DFT results

compound; symmetry; system; theory; EA [eV]
Sn2HfS6; P-31m; ultrathin sheet, 3L; OFR2; 5.64